compound  case  functional  remark  result
In-Ga-Zn oxide (amorphous, 1:1:2 metal atomic ratio)  O atom (neighbours Zn at 1.86 Å (which has 3 O), Zn at 2.06 Å (5 O), Zn at 2.08 Å (4 O), Zn at 2.18 Å (4 O); 3.28 Å from the defect) at an O vacancy (charge +1; the missing O was bonded to 2 In and 2 Zn; nearest metals Zn at 2.0 Å, In at 2.1 Å, In at 2.3 Å, Zn at 2.5 Å and In at 3.2 Å)  LAK on r2SCAN geometries  a learned potential made the glass; this form is never the stable one in HSE06  integrated s spin density within the atom's PAW sphere 0.003 electrons; p-orbital spin population in the atom's PAW sphere 0.039 electrons
indium gallium oxide (amorphous, 3 In per 1 Ga)  O atom (bonded to 1 In and 2 Ga; 2.91 Å from the defect) at an O vacancy holding one H (charge -1; as H on metal; the missing O was bonded to 4 In; nearest metals Ga at 1.6 Å, In at 2.2 Å, In at 2.3 Å, In at 2.6 Å and In at 3.7 Å)  HSE06 on r2SCAN geometries  such values missed their lab check; a learned potential made the glass; it may ionize in a larger cell; metals trap two of the electrons, and in HSE06 such forms are almost never as stable as charge +1  oxygen-17 quadrupolar coupling C_Q 4.91 MHz
gas-phase dissociation SiEt3⁻ → SiEt2⁻ + C2H5  -  ωB97M-V//ωB97X-D3(BJ)  not checked against measurements  0 K dissociation energy 3.03 eV
H/4H-SiC(0001) (one H on every first-layer Si)  reaction Si-H* + RuCp2 → Si-Ru(C5H5)* + CpH (RuCp2 = bis(cyclopentadienyl)ruthenium), surface cell area 0.98 nm², p = 10 Pa  transition-state theory on HSE06-D3(BJ)//r2SCAN+rVV10  r2SCAN+rVV10 missed its lab check on sticking probabilities; a higher saddle may lie on the way; on the hexagonally stacked one of this polytype's two terraces  log10 of the site-normalised net rate (s⁻¹) at 150 °C, parallel reactions not considered -31.2; log10 of the site-normalised net rate (s⁻¹) at 250 °C, parallel reactions not considered -25.1; log10 of the site-normalised net rate (s⁻¹) at 350 °C, parallel reactions not considered -20.9; log10 of the site-normalised net rate (s⁻¹) at 450 °C, parallel reactions not considered -17.8